Task: estimate the TASK result for N-vacancy defect near the interface between Si2N2O and Si(001) (in the silicon, 0.2 Å away from interface 1) (remark: one site in one model; the defect moves or rebonds away from this site; the same calculation in HSE06 missed its lab check).
Answer: E(+1/0) − E_V, with E_V of Si 0.36 eV

Q: What does HSE06 on r2SCAN geometries give for an O atom (bonded to 3 Ga; to 2 Ga and 1 Zn without the defect; 2.02 Å from the defect) at an O vacancy holding one H (charge +1; as H on metal; the missing O was bonded to 2 Ga and 1 Zn; nearest metals Ga at 1.6 Å, Zn at 1.9 Å, Ga at 2.1 Å, Zn at 3.4 Å and Zn at 3.7 Å) in a-GaZnO (Ga:Zn = 2:1) (remark: such values missed their lab check; a learned potential made the glass)?
A: The electric quadrupole coupling constant C_Q of the O-17 nucleus is 5.49 MHz.

Task: estimate the ωB97X-D3(BJ) result for the gas-phase ligand-exchange reaction AlH(CH3)2 + SiH(CH3)3 → AlH2(CH3) + Si(CH3)4.
Answer: r(Al–H) for the bond formed in the first product 1.59 Å, Mayer bond order of the first product's new aluminum–hydrogen bond 0.95, Hirshfeld atomic charge of aluminum in product 1 0.52 e, d(Si–C) of the new bond in the second product 1.88 Å, Mayer bond order of the new Si-C bond in the second product 1.12 and Hirshfeld charge of the silicon atom in the second product 0.39 e

Task: estimate the harmonic transition-state theory on r2SCAN+rVV10//rev-vdW-DF2 result for O2 dissociation (O2* → 2 O*) on Ir(111) with 1.9 preadsorbed Cp ligands per nm² (supercell area of 1.61 nm²) (remark: the same calculation in rev-vdW-DF2 missed its lab check on clean surfaces' barriers; an adsorbed state may be short-lived; the layer has a lower arrangement that the search missed).
Answer: log10 of the forward rate constant in s⁻¹ at 200 °C 11.6, log10 of the forward rate constant in s⁻¹ at 300 °C 11.9 and log10 of the forward rate constant in s⁻¹ at 400 °C 12.1

Q: What does RPBE give for diffusion of the Al vacancy along the coincidence interface of RuAl(110) with N-terminated TiN(111) (domain-matched at 13:21 surface unit cells, 11.3° twist, TiN carrying strains of 1.7% and -1.2%) (remark: the same calculation in r2SCAN missed its lab check; an idealized interface; not relaxed in its magnetic state)?
A: The E_segr vs the same defect in bulk RuAl (<0 = bound) is -1.79 eV.

Task: estimate the HSE06 on r2SCAN geometries result for an O atom (bonded to 3 Ga; 3.32 Å from the defect) at an O vacancy (charge +2; the missing O was bonded to 3 Ga; nearest metals Ga at 1.7 Å, Ga at 2.0 Å, Ga at 2.8 Å, Ga at 3.3 Å and Ga at 3.3 Å) in amorphous Ga2O3 (remark: such values missed their lab check; a learned potential made the glass; includes a lasting rearrangement of the glass).
Answer: electric quadrupole coupling constant C_Q of the O-17 nucleus 5.36 MHz

Q: What does PBE0-D3(BJ)//ωB97X-D3(BJ) give for the precursor complex for the gas-phase InCl3 + GeH2 → In(GeH2Cl)Cl2 insertion (in the singlet electronic state) (remark: not checked against measurements)?
A: The enthalpy minus the summed enthalpies of the isolated reactants, all at 298 K is -129.7 kJ/mol.

Q: What does r2SCAN meta-GGA give for Sc_Hf-V_O in baddeleyite-type HfO2 (-1 charge state, on the oxygen site with 4 hafnium neighbors between 2.14 and 2.25 Å) (remark: such values missed their lab check, which had only other elements; the frozen core may make Hf's shifts 10 to 20% too large)?
A: The initial-state Hf 4f core-level binding energy shift relative to the pristine crystal for an atom 2.6 Å from the defect center is -0.52 eV, the initial-state Hf 4f core-level binding energy shift relative to the pristine crystal for an atom 2.7 Å from the defect center is -0.56 eV, the initial-state Hf 4f core-level binding energy shift relative to the pristine crystal for an atom 3.0 Å from the defect center is -0.33 eV and the initial-state Hf 4f core-level binding energy shift relative to the pristine crystal for an atom 3.4 Å from the defect center is -0.30 eV.

Task: estimate the HSE06-D3(BJ)//r2SCAN+rVV10 result for the reaction Y* + 3 Htfac(g) → Y vacancy holding 3 H + Y(tfac)3(g) (tfac = trifluoroacetylacetonate) at a top Y atom (originally bonded to 5 O) on (111)-oriented bixbyite Y2O3 with a clean surface (1.94 nm² supercell) (remark: r2SCAN+rVV10 missed its lab check on which materials etch).
Answer: overall reaction energy per atom removed -1.72 eV

Q: What does r2SCAN+rVV10 give for a surface In atom (bonded to 3 P, and to O of the adsorbate; 0.5 Å below the adsorbate-free surface's top heavy atom) beside intact adsorbed H2O2 on clean InP(110) (θ = 0.68 nm⁻²) (remark: at best metastable, as a reacted form is lower)?
A: The min. In-P bond distance is 2.53 Å, the largest bond length d(In–P) is 2.54 Å and the r(In_surf–O_ads) is 2.36 Å.

Task: estimate the ωB97X-D3(BJ) result for the transition state of the gas-phase abstraction Ir(EtCp)(CO)2 + H → Ir(cyclo[C(CHCH3)CHCHCHCH])(CO)2 + H2 (doublet-state reaction).
Answer: abs(ν_imag) 1409 cm^-1, q_Hirshfeld (first reactant fragment) 0.02 e and net spin population on the first reactant fragment 0.54

Task: estimate the rev-vdW-DF2 result for the reaction H2* → 2 H* on Al/Rh-terminated RhAl(110) precovered with 15.8 Al per nm² (1.01 nm² cell) (remark: this method missed its lab check on clean surfaces' barriers; the surface itself rearranges).
Answer: transition-state energy relative to the adsorbed reactant 0.88 eV, reverse activation energy relative to the separately adsorbed products 1.08 eV and transition-state energy referenced to the vapour-phase reactant 0.83 eV

Task: estimate the r2SCAN+rVV10 result for Hf0.5Zr0.5O2 + 3.12 at.% Ba (cation basis), orthorhombic Pbca, antipolar, with 1.56% of O sites empty to balance the dopant charge (film constrained in plane to the (001) net of the polar phase, biaxially strained by -2%, own lowest-energy orientation, alloy modeled by one Zr16Hf15BaO63 SQS).
Answer: volume/cation 33.65 Å^3 and mean in-plane stress (tensile positive) 0.1 GPa

Task: estimate the ωB97M-V/SMD//B3LYP-D4 with no outer waters result for the aqueous species TaOF2(OH)2(H2O)⁻ (distorted octahedron, spin multiplicity 1).
Answer: partial charge on Ta from IAO population analysis 1.96 e, mean IAO partial charge on the F ligands -0.62 e, average intrinsic atomic orbital (IAO) charge per OH ligand -0.50 e, q_IAO(H2O ligand) 0.12 e, IAO charge on the oxo ligand -0.84 e and intrinsic atomic orbital (IAO) charge of the most positive hydrogen 0.431 e

Task: estimate the RPBE//rev-vdW-DF2 result for the reaction NiCp(NO)* → Ni(cyclo[CCHCHCHCH])(NO)* + H* on Ni-terminated δ-Ni2Si(100) (axes b < a < c) precovered with 15.3 Si per nm² (supercell area of 1.05 nm²) (remark: a lower path, on which other bonds change too, may exist; it binds differently on the clean surface).
Answer: coverage-induced shift of the transition-state energy from its clean-surface value, both relative to the gas phase 1.63 eV

Q: What does RPBE give for Ta at the coincidence interface of Ir(111) with O-terminated α-quartz SiO2(0001) (one solute atom per 0.83 nm², matched at 13:4 surface cells, rotated by 13.9°, SiO2 strained by -0.4% and -0.4%) (remark: not checked against measurements; an idealized interface, with no sites tried inside the SiO2; the partner has distorted; may depend strongly on the coverage)?
A: The segregation energy at the most stable site, relative to a substitutional site in bulk Ir (negative = favorable segregation) is -1.80 eV.

Task: estimate the BEEF-vdW on rescaled rev-vdW-DF2 geometries result for P substituted for one Ti atom 0.2 Å below the TiN(100) surface (P moves off-site on relaxation) (remark: the same calculation in rev-vdW-DF2 missed its lab check on pure metals).
Answer: E_form(P_Ti) with respect to PH3(g) − 3/2 H2(g) and solid Ti 3.43 eV and segregation energy ΔE_seg referenced to a like site 4.2 Å beneath the surface (negative values favour this site) -2.19 eV

Task: estimate the DFT (PBEsol) result for interstitial N at the Σ5 (210)[001] symmetric tilt grain boundary in fcc Cu (coverage of 1 N per 0.14 nm² of grain boundary, strained in tension perpendicular to the boundary at 0 K without Poisson contraction, 30-site bicrystal supercell with a smallest lateral dimension of 3.6 Å and boundaries separated by 12 Å) (remark: not checked against measurements; the boundary with N gave way in part first, so it may depend much on the loading steps).
Answer: change in ideal tensile strength relative to the clean grain boundary -17.5 %

Task: estimate the PBE0-D3(BJ)//ωB97X-D3(BJ) result for an intermediate of the gas-phase protolysis W(NH2)3Cl2 + NH3 → W(NH2)4Cl + HCl (doublet, whose only reacting bonds are the old H-N and the new W-N, off the path) (remark: not checked against measurements; strong spin-orbit coupling is left out).
Answer: enthalpy minus the summed enthalpies of the isolated reactants, all at 298 K -2.2 kJ/mol

Task: estimate the r2SCAN+rVV10 result for the etch step *NiCl + *Cl → NiCl2(g) (the Ni is an adatom, and takes Cl from the terrace) on Ni(111) whose terrace holds 1.2 Cl atoms per nm² (0.83 nm² supercell).
Answer: atomic charge of the reacting Cl atom at the transition state from Bader analysis -0.55 e

Q: What does transition-state theory on RPBE//r2SCAN+rVV10 give for the reaction OH* + EtOH → OEt* + H2O (surface group's replacement) on anatase TiO2(001) with a terminal hydroxyl coverage of 4.7 OH/nm² (1.28 nm² supercell) (remark: not checked against measurements)?
A: The base-10 logarithm of the rate constant (s⁻¹) at 300 °C, with the adsorbed state as the initial state is 4.0 and the base-10 logarithm of the rate constant (s⁻¹) at 400 °C, with the adsorbed state as the initial state is 5.3.

Q: What does rev-vdW-DF2 give for the reaction Al(Me-amd)(C2H5)* → Al(C2H5)* + Me-amd* on Al/Cu-terminated θ-CuAl2(101) (Me-amd: N,N'-dimethylacetamidinate) (remark: this method missed its lab check; DFT didn't follow the whole path)?
A: The transition-state energy relative to the adsorbed reactant is 0.69 eV.

Q: What does LAK on r2SCAN geometries give for an O atom (bonded to 3 Ga; 3.36 Å from the defect) at an O vacancy (charge 0; the missing O was bonded to 3 Ga; nearest metals Ga at 1.5 Å, Ga at 1.6 Å, Ga at 2.3 Å, In at 3.5 Å and Ga at 3.7 Å) in a-InGaO (In:Ga = 1:5) (remark: such values missed their lab check; a learned potential made the glass)?
A: The electric quadrupole coupling constant C_Q of the O-17 nucleus is 5.66 MHz.

Task: estimate the rev-vdW-DF2 result for the band of the bend of OH bonded to Hf (mixed with the torsion of OH bonded to Si; the higher in wavenumber of 2 such; one mode per cell) at the reacting site after the step O-Hf(C5H5)(OH)2* + H2O → O-Hf(OH)3* + CpH (earlier: HfCp(NMe2)3 binds at O-H and loses NMe2 as HNMe2, then H2O replaces the grafted group's NMe2 with OH, releasing HNMe2 (twice)) on α-cristobalite SiO2(101) surface with 4.9 single silanol groups per nm² (1.6 nm² surface cell) (remark: not checked against measurements; the product may have lower forms; less sure, as it couples to atoms that were held).
Answer: infrared intensity per cell for polarization perpendicular to the surface 0.2 km/mol

Task: estimate the rev-vdW-DF2 result for the reaction CHCHCH* → C2H2* + CH* on Al-terminated NiAl(100) (remark: a much lower path may exist).
Answer: d_TS(C–C) of the breaking bond 2.08 Å, abs(ν_imag) at the TS, rigid slab 287 cm^-1, Bader charge on the adsorbate in the transition state (net) -3.49 e and ZPE correction to the forward barrier -0.11 eV

Q: What does RPBE//r2SCAN+rVV10 give for the etch step *NH2 + *NH → *N + NH3(g) (NH3 forming from NH2 and a neighbouring NH; once the site has reacted with 3 HF) on bare ZrN(100) (1.36 nm² cell) (remark: not checked against measurements; a higher saddle may lie on the way; its electronic state is in doubt; the initial surface may have a lower form; the saddle covers only a later part of the step; the saddle covers only part of the step)?
A: The reverse reaction barrier with the products still adsorbed is 1.37 eV.

Task: estimate the r2SCAN+rVV10 result for the reaction NH2(surface) + HCl(g) → Cl(surface) + NH3(g) on GaN(0001) (initially 0.75 ML NH2 + 0.25 ML NH3 filling the Ga top sites) with 1.0 Cl atoms per nm² in place of NH2 (1.05 nm² supercell) (remark: not checked against measurements; the polar slab has an unscreened field).
Answer: cumulative average reaction energy up to this coverage, starting from zero -1.33 eV

Q: What does r2SCAN+rVV10 give for (Ca, Hf)-codoped w-AlN with Ca on 8.33% and Hf on 8.33% of cation sites ((0001)-oriented film at +3% epitaxial strain, biaxial, one Al40Ca4Hf4N48 special quasirandom structure, uniform switching through the hexagonal layered (h-BN-type) phase) (remark: not checked against measurements)?
A: The energy barrier to polarisation reversal, ΔE_b is 179.5 meV per formula unit, the total energy change on polarization reversal with the dopant configuration frozen is 10.1 meV per formula unit and the P_s along c (ΔP/2) is 105.8 μC/cm2.

Task: estimate the optB88-vdW//rev-vdW-DF2 result for SiHCl3* → SiHCl2* + Cl* on the Si-terminated CoSi2(111) surface with 6.3 CH2CHCH2/nm² preadsorbed (supercell area of 1.12 nm²) (remark: the same calculation in rev-vdW-DF2 missed its lab check on clean surfaces' barriers; the surface itself rearranges; the search may have missed a lower arrangement of the layer; the barrier may be too low, as DFT didn't follow the whole path).
Answer: transition-state energy relative to the adsorbed reactant 3.48 eV and transition-state energy referenced to the vapour-phase reactant 2.89 eV

Q: What does transition-state theory on HSE06-D3(BJ)//r2SCAN+rVV10 give for the reaction H2O(g) → OH* + H* (dissociative adsorption) at the two atoms of one dimer (bare As and bare As) on clean β2(2×4) reconstruction of InAs(001) (dimer of the uppermost layer, lateral cell area of 2.96 nm²) (remark: r2SCAN+rVV10 missed its lab check on barriers; a higher saddle may lie on the way; the adsorbed state is at another site)?
A: The base-10 logarithm of the rate constant (s⁻¹) at 400 °C, with the adsorbed state as the initial state is -7.0, the base-10 logarithm of the rate constant (s⁻¹) at 550 °C, with the adsorbed state as the initial state is -3.4 and the base-10 logarithm of the rate constant (s⁻¹) at 700 °C, with the adsorbed state as the initial state is -0.8.

Q: What does harmonic transition-state theory on RPBE//rev-vdW-DF2 give for the surface reaction Ru(acac)3(ads) → Ru(acac)2(ads) + acac(ads) on Ru(10-15) at an initial B coverage of 10.6 nm⁻² (1.69 nm² cell, acac: acetylacetonate) (remark: the surface itself rearranges; the program warned about an electronic state; the search may have missed a lower arrangement of the layer; DFT didn't follow the whole path; may be too fast, as any rise to the separated fragments isn't counted)?
A: The log10 of the forward rate constant in s⁻¹ at 200 °C is 5.3, the log10 of the forward rate constant in s⁻¹ at 300 °C is 6.8 and the log10 of the forward rate constant in s⁻¹ at 400 °C is 7.9.

Task: estimate the r2SCAN meta-GGA result for S_N-H_i in c-BN (charge state 0, C_3v symmetry).
Answer: hydrogen–boron bond distance in the defect center 1.139 Å and total spin moment m_spin 0 μ_B